Calculated properties

According to DFT-HSE06, Mn4 Ni1 Pt3 [P4/mmm] (lattice fixed to that of Mn₄Co₃Ni) has a net spin moment of 2.4 μB/atom.

At the DFT-r2SCAN level, Br6 Li2 Mo1 [R-3] shows a net spin moment of 0.2 μB/atom.

According to DFT (LDA), Br4 Hg1 V1 [C2/m] (remark: not the ground state) has a net spin moment of 0.5 μB/atom.

At the revM11 level, Ba1 Ni1 O4 Sr2 [C2/c] (under an applied pressure of 7.5 GPa) shows a net spin moment of 0.2 μB/atom.

At the MS-B86bl level, VPbO2 [R-3m] (+2% uniaxial strain along [1-100]) shows a net spin moment of 0.5 μB/atom.

According to DFT-HSE06, Eu2 O2 S1 [P-3m1] has a net spin moment of 2.4 μB/atom.

According to DFT-HSE06, Co4 Ni1 Ru3 [C222] has a net spin moment of 1.6 μB/atom.

According to rVV10+SOC, Mn1 Se2 V1 [P-4m2] has a net spin moment of 0.0 μB/atom.

According to DFT (LDA), ZrVCu [Imma] (on the lattice of ZrVIr) has a net spin moment of 0.0 μB/atom.

According to HSEsol, Mn1 Si1 Y1 [P4/nmm] (lattice fixed to that of LaMnSi) has a net spin moment of 1.2 μB/atom.

According to DFT-HSE06, Au1 Co1 Hf1 Zn1 [F-43m] (remark: not the ground state) has a net spin moment of 0.5 μB/atom.

At the DFT-r2SCAN level, Au4 Mn1 Sc1 [P4/mmm] shows a net spin moment of 0.7 μB/atom.

According to r2SCAN+rVV10, Au8 Fe1 Mn1 Sc2 [I4/mmm] has a net spin moment of 0.6 μB/atom.

According to BEEF-vdW, Co1 In2 Sc3 [P4/mmm] (+2.4% (110) biaxial strain, out-of-plane dimension fixed) has a net spin moment of 0.1 μB/atom.

According to DFT-PBEsol, Co1 Ir1 [Fddd] (remark: doubtful: it relaxed to a cell whose proportions differ from the given one's by over 8%) has a net spin moment of 0.4 μB/atom.

According to N12, Eu1 Ge3 Pd1 [I4mm] has a net spin moment of 1.4 μB/atom.